Simulation summary

formula; case; theory; remark; result
hydroxylated α-cristobalite SiO2(101) with 4.9 single silanols per nm²; "reaction O-Zr(NMe2)3* → O-ZrH(NMe2)2* + MeN=CH2 (β-hydride elimination; following O-H* + Zr(NMe2)4 → O-Zr(NMe2)3* + HNMe2; the grafted Zr is bonded to one O and one OH of the surface), slab model with a 1.63 nm² lateral cell"; r2SCAN+rVV10; not checked against measurements; "energy change of reaction, final state = separated products 2.41 eV; reaction energy to separated products at the most favorable site found 2.35 eV; ΔE(ads. products), pre-desorption reaction energy 1.36 eV; desorption energy of the volatile product 1.05 eV"
bond-breaking step HCOOH* → COOH* + hydrogen adatom on molybdenum (110) with a preadsorbed CH2CHCH2 density of 2.7 nm⁻²; slab area 1.12 × 10⁻¹⁴ cm² per cell; optB88-vdW//rev-vdW-DF2; not checked against measurements; ΔE of reaction with adsorbates at infinite separation -0.66 eV
a-Al2O3; reaction Al-O + HBr → Al-Br + H-O of one molecule with one Al-O bond, average of 3 typical bonds; PBE0-D3(BJ) on r2SCAN+rVV10 geometries; "the same calculation in r2SCAN+rVV10 missed its lab check on reaction energies; a learned potential made the glass; the search is unsure in glasses with a metal; many such bonds gave no path; at some sites the attacked bond doesn't fully break"; energy of the product minus that of the free molecule plus the empty glass 2.09 eV
the reaction AlH(CH3)2* → Al(CH3)2* + H* on Al/Sc-terminated Al3Sc(111); -; optB88-vdW//rev-vdW-DF2; this method puts whole depositions too far uphill; ΔE of reaction with adsorbates at infinite separation -0.31 eV
a-Si3N4 slab carrying 4.3 F and 4.3 NH per nm² of surface; etch step (*N)3SiF + H2O(g) → (*N)2SiF(OH) + *NH (H2O breaking the Si-N back bond), reacting Si: initial d(Si-F) = 1.58 Å, d(Si-N) = 1.73, 1.77, 1.80 Å, 1.80 Å bond broken, 1.16 nm² supercell; HSE06-D3(BJ)//r2SCAN+rVV10; "not checked against measurements; its edge-sharing tetrahedra may be unusually reactive; one patch of a glass that a learned potential made; one site of one small amorphous model; the surface is metastable, as it has a lower form"; reaction energy ΔEr (product relative to isolated reactants) -1.58 eV
hydroxylated m-ZrO2(-111), bridging OH coverage 4.5 nm⁻²; "reaction [C4H9S]* + MoO2Cl2 → Cl* + [C4H9S]MoO2Cl at a full inhibitor layer of butanethiol (bound by BuSH + OH* → C4H9S* + H2O; 3.0 per nm²), less one molecule per cell,, 1.33 nm² of surface per supercell"; r2SCAN+rVV10; not checked against measurements; reaction energy between isolated reactants and isolated products 0.08 eV
splitting of surface-bound Si3H8 into surface-bound SiH3SiHSiH3 and H on the Ni/Si-terminated (111) face of NiSi already carrying 2.6 adsorbed silicon atoms per square nanometer; slab area 1.16 × 10⁻¹⁴ cm² per cell; r2SCAN+rVV10//rev-vdW-DF2; not checked against measurements; ΔE of reaction with adsorbates at infinite separation -1.01 eV
AlN(0001) surface with three quarters of its outermost Al atoms capped by NH2 and the remainder by NH3; etch step *Al + *NH2 + HI(g) → *Al-I + NH3(g) (HI turning NH2 into NH3), simulation box with 1.00 nm² in-plane area; r2SCAN+rVV10; "not checked against measurements; the polar slab has an unscreened field"; "energy of reaction for the most favourable site examined, with reactants and products at infinite separation -0.31 eV; adsorbed product complex energy with respect to the isolated reactants -0.28 eV"